Simulation summary

Compound; Space group; Case; Theory; Remark; Result
Mg3MoO6; R3, rhombohedral; -; B1WC; -; calculated minimum direct energy gap 4.084 eV
PtS4Zr; P2/m, monoclinic; +1% uniaxial strain along [001]; GW (G₀W₀@HSE06); -; calculated minimum direct energy gap 2.123 eV
K2O; P42/mnm, tetragonal; -; GW (G₀W₀@r2SCAN); -; calculated minimum direct energy gap 1.919 eV
AuF6Rb; R-3, rhombohedral; +1% biaxial strain in the (0001) plane, other dimensions held; DD-RSH-CAM; -; calculated minimum direct energy gap 8.648 eV
C6H2B2Cl2Se4; P-1, triclinic; -1% biaxial strain in the (001) plane; r2SCAN+rVV10; -; calculated minimum direct energy gap 3.157 eV
As2GaIn2P; Imm2, orthorhombic; -; DFT-r2SCAN; -; calculated minimum direct energy gap 0.470 eV
InLuTe3; Cmc21, orthorhombic; -; HSE06+D3(BJ); -; calculated minimum direct energy gap 1.430 eV
AlAs7B6; R3, rhombohedral; -; WC; -; calculated minimum direct energy gap 2.134 eV
Ge2O7Sc2; P43212, tetragonal; -; DSH; -; calculated minimum direct energy gap 7.422 eV
ordered NaSe0.5S0.5; P63mc, hexagonal; +1.6% biaxial strain in the (10-10) plane; QSGW; -; calculated minimum direct energy gap 3.346 eV
K2PtF6; P-3m1; -; vdW-DF-cx; -; calculated minimum direct energy gap 2.458 eV
As2F8O2Pb; P-1, triclinic; -; DFT-HSE06; -; calculated minimum direct energy gap 5.011 eV
Cu2S2SiTe2Zn; C2, monoclinic; -; HSE12s; -; "calculated minimum direct energy gap 1.919 eV; median photon energy hν for optical transitions 5.605 eV"
Zn4SiGe3O12; Cm; +3% biaxial strain in the (010) plane; mBEEF; -; calculated minimum direct energy gap 3.583 eV
ClInSe; Pmmn, orthorhombic; on the lattice of ScSeCl; r2SCAN50; -; "calculated minimum direct energy gap 3.999 eV; median photon energy hν for optical transitions 9.129 eV"
Ga7InSe5Te3; P3m1, trigonal; -1.5% biaxial strain in the (0001) plane; GW (G₀W₀@r2SCAN); -; calculated minimum direct energy gap 1.289 eV
C15H26O3S; P1, triclinic; at 1 GPa; sX-LDA; doubtful: the cell may not be fully relaxed; calculated minimum direct energy gap 5.529 eV
C6H8N10O10; P-1, triclinic; -; DD-PBE0; -; calculated minimum direct energy gap 5.085 eV
ClH; Pnma, orthorhombic; -; rev-vdW-DF2; -; calculated minimum direct energy gap 5.630 eV
Na2CdBr4; Cmmm; -; Hartree-Fock; -; calculated minimum direct energy gap 11.14 eV
ferroelectric thiourea (CH4N2S); -; at 1 GPa; r2SCAN0; -; calculated minimum direct energy gap 5.466 eV
Bi2Ge2S5; Cm, monoclinic; -; DFT-HSE06; -; calculated minimum direct energy gap 1.078 eV
FH4Na5; R-3m, rhombohedral; -; DD-r2SCANH; -; calculated minimum direct energy gap 7.141 eV
BiPSSr4; I4mm, tetragonal; -; HSEsol; -; calculated minimum direct energy gap 0.976 eV